Task: estimate the PBEsol + Landauer transport result for the Σ37 (610)[001] symmetric tilt grain boundary in CsCl-type RuAl (remark: the same calculation in r2SCAN missed its lab check on pure metals' clean boundaries; its magnetic state is unsure).
Answer: spin-up RA product 1.16 fΩ m² and AR_↓ 1.16 fΩ m²

Task: estimate the LDA + Landauer transport result for Ru at the Σ5 (210)[001] symmetric tilt grain boundary in fcc Cu (substituting for Cu, 3.5 solute atoms per nm²) (remark: the same calculation in r2SCAN missed its lab check on pure metals' clean boundaries; what a magnetic solute adds depends strongly on the functional; the functionals differ on the solute's moment; may not be converged; its magnetic state is unsure).
Answer: spin-up RA product 1.07 fΩ m² and AR_↓ 1.07 fΩ m²

Q: What does LDA + Landauer transport give for Mn at the (10-11)[1-210] symmetric tilt grain boundary in hcp Ru (substituting for Ru, 1.52 solute atoms per nm²) (remark: the same calculation in r2SCAN missed its lab check on pure metals' clean boundaries; the functionals differ widely on the added resistance; what a magnetic solute adds depends strongly on the functional; the functionals differ on the solute's moment; may not be converged; its magnetic state is unsure)?
A: The spin-up RA product is 0.568 fΩ m² and the AR_↓ is 0.568 fΩ m².